Computed values

Within PBEsol+U, hexagonal silver copper gallium oxide AgCuGa2O4 (P-6m2, hexagonal) (at 3 GPa) is found to have a lowest optical phonon at the zone centre (negative if imaginary) of 36.75 cm⁻¹.

tetragonal intermetallic Sr2BaGa (P4mm, tetragonal) was studied in r²SCAN, where its density equals 3.585 g/cm³, its mean distance to the nearest neighbour equals 3.577 Å, its lattice constant a equals 4.091 Å, its lattice constant c equals 10.58 Å and its mean distance from the Ga site to its 8 nearest neighbours equals 3.435 Å.